With r2SCAN+rVV10, we obtain for Ag4PbMg13In2Te20(101) surface (#82) (remark: may be polar) a surface energy of 0.5 J/m2.

With r2SCAN+rVV10, we obtain for Cd2Al4Cr3Te12(01-11) surface (#164) a surface energy of 0.5 J/m2.

With r2SCAN+rVV10, we obtain for orthorhombic CaHfO3(101) surface a surface energy of 1.6 J/m2.

Calculations on the (0001) surface plane of brizziite (NaSbO3) with r2SCAN+rVV10 yield a surface energy of 0.5 J/m2.

Calculations on the (010) surface of Ge2P2Se6 (P21/c) with r2SCAN+D4 yield a surface energy of 0.2 J/m2.

Calculations on the (100) surface of Tl3CdBr2Cl3 (C2/m) with r2SCAN+rVV10 yield a surface energy of 0.2 J/m2.

With DFT-r2SCAN, we obtain for ZrTaRu2(211) surface (#225) a surface energy of 2.2 J/m2.

With r2SCAN+U+rVV10, we obtain for the (110) surface of CuSe2O5 (C2/c) a surface energy of 0.3 J/m2.